Calculated properties

* Zn2GaAl2 in P2/m: r2SCAN meta-GGA mean distance between the zinc site and the 13 closest atoms 2.927 Å